rubidium tetrafluoroaurate (space group No. 140); PBE0; calculated minimum direct energy gap 5.66 eV; density 4.97 g/cm^3; formation energy ΔEcp relative to the most competing phases -110 meV/atom; vs experimental value: density = 5.25 g/cm³ (KBrF4 type, powder, X-ray density)
CoMnF6 (space group No. 2), element: Co; r2SCAN+U (U by linear response); r2SCAN bandgap with only the r2SCAN-derived Hubbard U 2.62 eV